Crystal; Symmetry; Case; Functional; Result
yttrium cobalt gallium carbide (YCo2GaC); No. 63; -; PBEsol; compression modulus 159 GPa
KSnSb; P63mc; -; r2SCAN+rVV10; compression modulus 26 GPa
iron gallium silicide (Fe3Ga3Si2); No. 2; -; PBEsol+DMFT at 600 K with a fixed double counting; "relative DMFT spectral weight of the magnetic ions at the poorer gap edge (taken as 0 for no gap or a gap set by a wide band) 0.00 %; average long-lived magnetic moment of the Fe atoms from DMFT 0.38 μ_B"
strontium bismuth oxide (SrBiO3); No. 14; -; r2SCAN; "average voltage vs. Li down to 1.5 V 1.97 V; specific capacity for lithium down to 1.5 V 311 mAh/g; relative volume change upon reaction with lithium down to 1.5 V 53 %; fraction of the capacity that full reduction of Bi could account for 100 %"
Li3Au2In3; R3m; (0001) surface; r2SCAN+rVV10; γ_surf 0.87 J/m^2
Tb2C2Te; No. 15; -; r2SCAN; "shear modulus μ 39 GPa; modulus of elasticity 100 GPa"
aphthitalite (K1.5Na0.5SO4); -; -; r2SCAN; calculated energy gap 6.37 eV
GdPdZn; Pnma; -; r2SCAN; magnetic moment 0.00 μ_B/atom